{"compound": "SiH₂Br_ads → SiHBr_ads + H_ads on silicon-terminated tetragonal WSi₂(112)", "method": "harmonic transition-state theory on rev-vdW-DF2", "remark": "this method missed its lab check on barriers; the surface itself rearranges", "log₁₀ of the forward rate constant k_f (s⁻¹) at 200 °C": 7.3, "log₁₀ of the forward rate constant k_f (s⁻¹) at 300 °C": 8.1, "log₁₀ of the forward rate constant k_f (s⁻¹) at 400 °C": 8.7, "common logarithm of the rate constant of the back reaction in s⁻¹ per site, at 300 °C and unit coverages": 4.8}